Calculated properties

When Sr2Ta2O7 (Cmcm) is measured, the band gap is 4.5 eV. HSE gives Sr2Ta2O7 in Cmcm a theoretical minimum direct energy gap of 4.46 eV and a theoretical band gap in the presence of spin-orbit coupling of 4.43 eV.

r²SCAN predicts that Ga15Ir24La8As in Cmm2 has an incompressibility of 184 GPa.

r²SCAN gives Nb3NaO6 in Immm a theoretical bandgap energy of 0.00 eV.

r²SCAN+rVV10 predicts that PbHgS in P21/m has a minimum site-exchange energy of two unlike atoms of 0.53 eV.

r²SCAN+rVV10 gives the (20-3) facet of YLa4Te7 in Cm a surface energy γ of 0.61 J/m².

r²SCAN gives the (001) facet of Pd3Mn2 in I4/mmm a CO adsorption energy (r2SCAN) of -1.246 eV.

a search for surface states (r²SCAN) gives SnHgAg2Se2S2 in C2 (remark: a narrow gap among heavy atoms, without spin-orbit coupling) a theoretical band gap narrowing due to unoccupied surface states of 0.00 eV, a theoretical intrusion of filled surface bands into the bulk gap of 0.00 eV and a theoretical total in-gap energy width of surface states of 0.00 eV.

r²SCAN+U gives lithium chromate(V) in Pmn21 a highest magnetic moment on any atom of 0.79 Bohr magnetons, a saturation magnetization of 0.14 T and an energetic preference for ferromagnetism over the lowest-lying alternative ordering of 1 meV per magnetic atom.

r²SCAN+rVV10 predicts that Hg2Mg2Te3Se in C2 has a formation energy from the elements of -0.64 eV atom⁻¹.

r²SCAN+rVV10 predicts that the (100) facet of Al2BiS4 in P4/nnc has a VBM depth below vacuum of 6.59 eV.

r²SCAN predicts that Hf5ZrN6 in C2/m has a formation energy from the elements of -1.89 eV atom⁻¹.

r²SCAN+rVV10 gives the (10-10) surface of hexagonal K3Bi in P63/mmc a surface energy γ of 0.25 J/m².

r²SCAN gives GaZn2CuTe4 in I-4 (nonmagnetic calculation) a volume of 27.9 Å3/atom.

r²SCAN+D4 gives NbTeSe in P21/m a mass density of 6.74 g/cm^3, a formation energy with respect to competing phases of 47 meV/atom and a density of states at the Fermi level of 0.54 per eV per atom.

r²SCAN+rVV10 predicts that Zr3ZnN in Cmcm has a total magnetic moment per atom of 0.00 μB per atom.

r²SCAN predicts that the (100) facet of SnZrO4 in Cmmm has a VBM depth below vacuum of 7.67 eV.